First-principles data

## amorphous InGaO_x (In/Ga = 1/2), In atom (neighbours O at 2.07, 2.08, 2.12, 2.14 and 2.39 Å; nearest metal Ga at 3.14 Å; 5.3 Å from the defect) at an O vacancy (charge +1; the missing O was bonded to 1 In and 2 Ga; nearest metals Ga at 1.7 Å, In at 1.9 Å, Ga at 2.3 Å, In at 2.7 Å and Ga at 3.5 Å)
r²SCAN results
remark: a learned potential made the glass; this form is never the stable one in HSE06
local s spin magnetization inside the PAW sphere: 0.002 electrons
p-electron spin moment of the atom within its PAW sphere: 0.001 electrons
n_d↑ − n_d↓ in the atom's PAW sphere: 0.000 electrons

## reaction CH3C(CH3)CHC(CH3)CH3* → Hdmpd* + H* on Ru(10-15), Hdmpd: 2,4-dimethyl-1,3-pentadiene
optB88-vdW//rev-vdW-DF2 results
remark: the same calculation in rev-vdW-DF2 missed its lab check
activation energy from the adsorbed reactant: 0.26 eV

## ZrSi2 in #63, H trapped at a vacancy of Zr, H adjacent to 1 Si and 1 Zr, including the cost of creating the Zr vacancy, relative to gas-phase H2 and pure zirconium
PBEsol on rescaled r²SCAN geometries results
remark: not checked against measurements; it has a very soft mode at the vacancy, so its vibrations are rough
heat of solution with the ZPE correction calculated in r2SCAN: 4.16 eV

## ordered Ge0.25Si0.75 in #115, Cu replacing Si, at the 2g position of the ordered alloy, a site surrounded by 2 Si and 2 Ge atoms at 2.38 Å on average
r²SCAN with HSE06 band edges results
remark: a charge may not be stable; this method missed its lab check
minimum stable charge state: -2 e

## B in place of Al paired with Sc in place of Al at the 180° domain wall on (11-20) in wurtzite AlN, the armchair inversion boundary, charge 0, defect at (0.333, 0.667, 0) and (-0.333, 0.333, -0.5) of the non-polar parent's cell, one defect per 107 Å² of wall
r²SCAN+rVV10 results
distance from Sc to its nearest bonded neighbor in the preferred domain: 2.03 Å
AIM charge of Sc (Bader partitioning) in the domain of lowest energy: 1.89 e

## amorphous InGaZnO4 generated with a cooling rate of 270 K/ps, O atom (bonded to 1 Ga and 2 Zn at 1.82 to 1.97 Å), defect-free, melt-quenched sample 2
LAK on r²SCAN geometries results
remark: such values missed their lab check; a learned potential made the glass
¹⁷O quadrupole coupling constant (C_Q): 4.01 MHz

## SiH3 adsorbed on Si-terminated IrSi(011) (axes b < a < c) precovered with 3.2 (Cp) per nm², 1.57 nm² cell
rev-vdW-DF2 results
adsorbate net charge from Bader charge analysis: 0.55 e
adsorption-induced work function change: -0.04 eV
highest harmonic vibrational frequency of the adsorbate: 2114 cm^-1

## bare (0001) surface of α-Al2O3, reaction Al* + Hacac(g) → Al(acac)* + H* (on O) at a top Al atom (originally bonded to 3 O), 1.37 nm² supercell
r²SCAN+rVV10 results
remark: not checked against measurements
ΔE of ligand uptake: -3.13 eV

## InCl3 on H-terminated Si0.5Ge0.5(100)-(2×1), with one H per dimer atom, adsorbed without dissociation, 0.82/nm²
ωB97M-V//r²SCAN+rVV10 results
remark: not checked against measurements; one random arrangement of the alloy; counts from the monomer, though the vapour can be largely dimers; at best metastable, as a reacted form is lower in r2SCAN+rVV10
adsorption energy, defined as E(adsorbate/surface) − E(surface) − E(free adsorbate): -0.85 eV

## Zn-Mo co-doped wurtzite GaN with 6.25% Zn and 2.08% Mo on the cation sites, fully relaxed, one Ga44Zn3MoN48 SQS, lowest unconstrained polarization switching pathway found for 48 f.u.
HSE06 on r²SCAN+rVV10 geometries results
remark: not checked against measurements
polarisation switching barrier: 100.2 meV per formula unit

## pristine TiN(100), reaction Ru(tmm)(CO)3 → Ru(tmm)(CO)2* + CO* (Ru(tmm)(CO)3 = tricarbonyl(trimethylenemethane)ruthenium) at a full inhibitor layer of pivalic acid (bound by tBuCOOH → C5H9O2* + ½ H2; 3.9 per nm²), surface cell area 1.78 nm²
optB88-vdW//r²SCAN+rVV10 results
remark: not checked against measurements; from a constrained structure, not a true saddle; its electronic state is in doubt; the reference layer relaxed to a lower form
activation energy E_a referenced to the adsorbed state: 5.91 eV

## the reaction SiH2I2* → SiHI2* + H* on Si-terminated CoSi2(111)
optB88-vdW//rev-vdW-DF2 results
remark: the same calculation in rev-vdW-DF2 missed its lab check; the saddle is mainly another motion than the bond's breaking
activation energy from the adsorbed reactant: 0.37 eV
TS energy vs. gas-phase reactant: -0.26 eV

## gas-phase dissociative ionization e⁻ + AuMe(CNMe) → Au(CNMe) + CH3⁺ + 2 e⁻, CNMe: methyl isocyanide
r²SCAN-D4//ωB97X-D3(BJ) results
remark: not checked against measurements
thermodynamic threshold (T = 0 K): 13.49 eV

## substitutional W atom in the top layer of Rh(100)
BEEF-vdW on rescaled rev-vdW-DF2 geometries results
remark: the same calculation in rev-vdW-DF2 missed its lab check on pure metals
substitution energy E_sub (W on the Rh site, elemental solid reference states): 0.05 eV
ΔE_seg (this site minus the equivalent site at 3.7 Å depth): 0.87 eV

## α-cristobalite SiO2(101) with single silanols (one OH per surface Si) at 4.9 per nm², reaction O-Hf(NEtMe)3* + H → O-Hf(NEtMe)2(NMeCHMe)* + H2 (hydrogen abstraction by a radical; following O-H* + Hf(NEtMe)4 → O-Hf(NEtMe)3* + HNEtMe; the grafted Hf is bonded to one O and one OH of the surface), 1.63 nm² supercell
rev-vdW-DF2//r²SCAN+rVV10 results
remark: not checked against measurements
adsorption energy before reaction, E(adsorbed) − E(separated): -0.15 eV
reaction energy from separated reactants to separated products: -0.71 eV
reaction energy at the most stable site found, from separated reactants to separated products: -0.87 eV
energy of the adsorbed products relative to the separated reactants, before desorption: -0.76 eV
desorption energy of the gaseous product: 0.05 eV

## monoclinic (P21/c) ZrO2 with Fe on 18.8% of the cation sites and compensating vacancies on 4.69% of the O sites, stress-free, one quasi-random Zr26Fe6O61 cell
r²SCAN+rVV10 results
remark: not checked against measurements; an electronic state is unsure
shortest axis of the pseudocubic unit cell: 5.126 Å
middle pseudocubic lattice parameter: 5.150 Å
maximum pseudocubic lattice parameter: 5.293 Å